Within r2SCAN+U+rVV10, Reuss's bound at 300 K, Rb2Mn3Br8 [R-3m, rhombohedral] is found to have a bulk modulus at room temperature (Reuss average, r2SCAN+U) of 18.7 GPa.
CrGeO4 [I41md, tetragonal] was studied in r2SCAN+U, Reuss's bound at 300 K, where its bulk modulus at room temperature (Reuss average, r2SCAN+U) equals 240.2 GPa.
Within r2SCAN+U, Reuss's bound at 300 K, NiGeO3 [R-3, rhombohedral] is found to have a bulk modulus at room temperature (Reuss average, r2SCAN+U) of 204.4 GPa.
Within r2SCAN+U, Reuss's bound at 300 K, Cr4SiS8 [F-43m, cubic] is found to have a bulk modulus at room temperature (Reuss average, r2SCAN+U) of 64.9 GPa.
BaV10O17 [C2/c] was studied in r2SCAN+U, Reuss's bound at 300 K, where its bulk modulus at room temperature (Reuss average, r2SCAN+U) equals 169.3 GPa.
Li11Mn13O32 [C2/m] was studied in r2SCAN+U, Reuss's bound at 300 K, where its bulk modulus at room temperature (Reuss average, r2SCAN+U) equals 105.0 GPa.
Mg2Ni2Ta2O9 [P-3c1, trigonal] was studied in r2SCAN+U, Reuss's bound at 300 K, where its bulk modulus at room temperature (Reuss average, r2SCAN+U) equals 170.9 GPa.
Within r2SCAN+U, Reuss's bound at 300 K, BaGd2NiO5 [Immm] is found to have a bulk modulus at room temperature (Reuss average, r2SCAN+U) of 133.2 GPa.
BaMn2O4 [P21/m, monoclinic] was studied in r2SCAN+U, Reuss's bound at 300 K, where its bulk modulus at room temperature (Reuss average, r2SCAN+U) equals 83.3 GPa.
Within r2SCAN+U, Reuss's bound at 300 K, Ba4Cu2O7 [P21/c, monoclinic] is found to have a bulk modulus at room temperature (Reuss average, r2SCAN+U) of 83.1 GPa.